clean m-ZrO2(-111), C atom (bonded to 3 H and C; 1.9 Å above the adsorbate-free surface's top heavy atom; one of 2 alike) of intact adsorbed AlEt3, areal coverage of 0.75 per square nanometer by r²SCAN ΔSCF on r²SCAN+rVV10 geometries (remark: its lab check passed, but had no case like this) -> C 1s core-level binding energy (CLBE, from the surface's pre-adsorption vacuum level, aligned to one measured peak) 289.61 eV
OH-terminated amorphous HfO2 (6.7 OH nm⁻²), C atom (in C6H17HfN2O; bonded to 3 H and C; one of 2 alike) of the adsorbed product of the step O-Hf(NEtMe)3* + H2O → O-Hf(NEtMe)2(OH)* + HNEtMe (earlier: Hf(NEtMe)4 binds at O-H and loses NEtMe as HNEtMe), areal coverage of 0.84 per square nanometer by PBEsol ΔSCF on r²SCAN+rVV10 geometries (remark: its lab check passed, but had no case like this; one small patch, and a learned potential made the glass; the product may have lower forms) -> C 1s core-level binding energy (CLBE, from the surface's pre-adsorption vacuum level, aligned to one measured peak) 289.13 eV
pristine anatase TiO2(101), C atom (in C6H14N; bonded to 3 H and C; one of 4 alike) of the adsorbed product of the step SiH3* → SiH2* + H* (earlier: SiH3(NiPr2) dissociates at its bond to NiPr2), areal coverage of 0.86 per square nanometer by HSE06 ΔSCF on r²SCAN+rVV10 geometries (remark: its lab check passed, but had no case like this; the product may have lower forms) -> C 1s core-level binding energy (CLBE, from the surface's pre-adsorption vacuum level, aligned to one measured peak) 289.63 eV
bare (100) face of TiN, C atom (in CH3; bonded to 3 H, and to Ti of the surface; one of 2 alike) of the adsorbed product of the step InMe2* → InMe* + Me* (earlier: InMe3 dissociates at its bond to Me), areal coverage of 0.86 per square nanometer by PBEsol ΔSCF on r²SCAN+rVV10 geometries (remark: its lab check passed, but had no case like this; the program warned about the relaxation's electronic state; the product may have lower forms) -> binding energy of the C 1s photoemission line (zero at the Fermi level, calibrated using one measured line) 283.10 eV
clean α-Al2O3(0001) surface, C atom (bonded to 2 H, and to O and Al of the surface) of intact adsorbed CH2, areal coverage of 0.73 per square nanometer by r²SCAN ΔSCF on r²SCAN+rVV10 geometries -> C 1s core-level binding energy (CLBE, from the surface's pre-adsorption vacuum level, aligned to one measured peak) 289.73 eV
clean (110) surface of molybdenum, C atom (bonded to 3 H and Al) of intact adsorbed AlHMe2, areal coverage of 0.89 per square nanometer by PBEsol ΔSCF on r²SCAN+rVV10 geometries (remark: its lab check passed, but had no case like this; partly dissociated, with a bond stretched by over 18%; at best metastable, as a reacted form is lower) -> binding energy of the C 1s photoemission line (zero at the Fermi level, calibrated using one measured line) 283.57 eV
uncovered (100) face of Si0.5Ge0.5, reconstructed into asymmetric dimers with primitive (2×2) periodicity, C atom (in C8H13Pt; bonded to 3 H and Pt; C-Pt 2.01 Å) of reacted Pt(MeCp)Me3 (split into C8H13Pt (on Ge and Si) and CH3 (on Si)), areal coverage of 0.82 per square nanometer by HSE06 ΔSCF on r²SCAN+rVV10 geometries (remark: its lab check passed, but had no case like this; one random arrangement of the alloy; other products may be lower; less sure, as electrons probably drifted into a level that the hole pulls down) -> C 1s core-level binding energy (CLBE, from the surface's pre-adsorption vacuum level, aligned to one measured peak) 289.50 eV
bare Ta(110), C atom (in CH3Al; bonded to 3 H and Al) of the adsorbed product of the step AlMe2* → AlMe* + Me* (earlier: AlMe3 monomer dissociates at its bond to Me), coverage 0.81 per nm² by r²SCAN ΔSCF on r²SCAN+rVV10 geometries (remark: its lab check passed, but had no case like this; the product may have lower forms; a charge-transfer final state, so the main line may lie higher) -> binding energy of the C 1s photoemission line (zero at the Fermi level, calibrated using one measured line) 283.42 eV
clean c-TaN(100) with a distorted structure, C atom (bonded to H and 2 C, and to Ta of the surface; C-C 1.37 to 1.48 Å, C-surface Ta 2.82 Å; one of 4 alike) of intact adsorbed benzene, areal coverage of 0.65 per square nanometer by r²SCAN ΔSCF on r²SCAN+rVV10 geometries (remark: its lab check passed, but had no case like this; the thin slab distorts; the surface is metastable, as it has a lower form; the slab is probably too thin, so it may be 0.4 eV off) -> binding energy of the C 1s photoemission line (zero at the Fermi level, calibrated using one measured line) 284.62 eV
bare Ge(100) p(2×2) surface with tilted dimers, C atom (bonded to 3 H and Si; one of 6 alike) of intact adsorbed SiMe3(NHSiMe3), areal coverage of 0.78 per square nanometer by r²SCAN ΔSCF on r²SCAN+rVV10 geometries (remark: its lab check passed, but had no case like this) -> C 1s core-level binding energy (CLBE, from the surface's pre-adsorption vacuum level, aligned to one measured peak) 289.46 eV
OH-terminated amorphous SiO2 (4.1 OH nm⁻²), C atom (in C2H6NZr; bonded to 3 H and N; one of 2 alike) of the adsorbed product of the step O-H* + (O)2Zr(NMe2)2* → (O)3Zr(NMe2)* + HNMe2 (earlier: Zr(NMe2)4 binds at O-H and loses NMe2 as HNMe2, then the grafted group loses NMe2 as HNMe2 to another O-H), areal coverage of 0.69 per square nanometer by PBEsol ΔSCF on r²SCAN+rVV10 geometries (remark: its lab check passed, but had no case like this; one small patch, and a learned potential made the glass; the surface is metastable, as it has a lower form; the product may have lower forms) -> C 1s core-level binding energy (CLBE, from the surface's pre-adsorption vacuum level, aligned to one measured peak) 291.43 eV
bare (111) face of Cu2O, C atom (in C8H21N2Si; bonded to 3 H and C; one of 4 alike) of reacted SiH2(NEt2)2 (split into C8H21N2Si (on Cu and O) and H (on Cu)), areal coverage of 0.81 per square nanometer by PBEsol ΔSCF on r²SCAN+rVV10 geometries (remark: its lab check passed, but had no case like this; another termination may be more stable; the surface is metastable, as it has a lower form; includes a rearrangement of the slab; other products may be lower) -> C 1s core-level binding energy (CLBE, from the surface's pre-adsorption vacuum level, aligned to one measured peak) 290.49 eV
(2×1)-reconstructed Si(100) surface with one Si–NH2 and one Si–H per dimer, all Si–NH2 on the same side of the row, C atom (in C4F6; bonded to F and 2 C, and to Si of the surface; one of 2 alike) of reacted hexafluorobutadiene (turned into C4H4F6N2 (with H4N2 from the slab, on Si)), areal coverage of 0.85 per square nanometer by r²SCAN ΔSCF on r²SCAN+rVV10 geometries (remark: its lab check passed, but had no case like this; other products may be lower) -> C 1s core-level binding energy (CLBE, from the surface's pre-adsorption vacuum level, aligned to one measured peak) 291.01 eV
bare Cu(111), C atom (in C3NiO3; bonded to O and Ni; one of 3 alike) of the adsorbed product of the step Ni(CO)4 → Ni(CO)3* + CO*, coverage 1.14 per nm² by PBEsol ΔSCF on r²SCAN+rVV10 geometries (remark: its lab check passed, but had no case like this; the product may have lower forms) -> binding energy of the C 1s photoemission line (zero at the Fermi level, calibrated using one measured line) 286.15 eV
hydroxylated wz-ZnO(0001) (5.6 μ-OH nm⁻²), C atom (in C4H10AlO; bonded to H, O and 2 C) of the adsorbed product of the step O-H* + AlMe2(OiPr) → O-AlMe(OiPr)* + CH4, areal coverage of 0.92 per square nanometer by HSE06 ΔSCF on r²SCAN+rVV10 geometries (remark: its lab check passed, but had no case like this; the slab has an unscreened polarization field; the slab's own field lowers the top's lines by roughly 0.2 eV against the substrate's; the product may have lower forms) -> C 1s core-level binding energy (CLBE, from the surface's pre-adsorption vacuum level, aligned to one measured peak) 289.86 eV
bare β-Si3N4(0001), C atom (bonded to H and 2 C, and to Si of the surface) of intact adsorbed hexafluoroacetylacetone (enol), coverage 0.67 per nm² by r²SCAN ΔSCF on r²SCAN+rVV10 geometries (remark: its lab check passed, but had no case like this; the surface is metastable, as it has a lower form; at best metastable, as a reacted form is lower) -> C 1s core-level binding energy (CLBE, from the surface's pre-adsorption vacuum level, aligned to one measured peak) 290.78 eV